Compound	Case	Theory	Remark	Isotropic ¹³C hyperfine coupling constant [MHz]	Anisotropic ¹³C HFC A_aniso (A∥ = A_iso + 2A_aniso) [MHz]	Spin-up minus spin-down electron count in the atom's Voronoi cell [electrons]
4H-silicon carbide	complex of the Si vacancy and an O interstitial, 4H polytype, charge +1, spin 1/2, on the hexagonal site of Si, about Cs symmetry, nucleus: C with 4 Si at 1.88 to 1.89 Å, 2.89 Å from the atom with the most spin	DD-PBE0 on HSE06 geometries	a lower, rearranged state exists	14.6	4.50	0.041